First-principles data

Calculations on RbHg2AlSe4 (I222) with r2SCAN+rVV10 yield an electron effective mass of 0.25 electron masses.
With r2SCAN+rVV10, we obtain for ordered Sr0.5Ca2.5P2 (C2/m) an electron effective mass of 0.75 electron masses.
With r2SCAN, we obtain for Cu3Al2Se6O18 (P21/c) an electron effective mass of 47.00 electron masses.
Calculations on PuY2Na3Se6 (C2/m) with r2SCAN+rVV10 yield an electron effective mass of 16.00 electron masses.
With r2SCAN, we obtain for ordered Cd0.5Zn0.5SiAs2 (I-4) an electron effective mass of 0.11 electron masses.
With r2SCAN, we obtain for KGdTe2O8 (Cmcm) an electron effective mass of 0.55 electron masses.
With r2SCAN, we obtain for SrCaMnS3 (Pnma) an electron effective mass of 0.75 electron masses.
With r2SCAN+rVV10, we obtain for C4H6CuO6 (P21/c) an electron effective mass of 18.00 electron masses.